First-principles data

With DD-PBE0 on HSE06 geometries, we obtain for a pair made of a vacancy on the B sublattice and a H interstitial defect in cubic boron nitride (charge 0, spin 1, about C3v symmetry, nucleus: B with 4 N at 1.51 to 1.58 Å, 1.51 Å from the atom with the most spin, mean of 3 alike) an isotropic ¹¹B hyperfine coupling a of -8.18 MHz, an axial ¹¹B hyperfine coupling b (A∥ = a + 2b) of 1.07 MHz, a quadrupole coupling eQVzz/h of ¹¹B of -0.39 MHz and a net spin on the atom (in its Voronoi cell) of -0.008 electrons.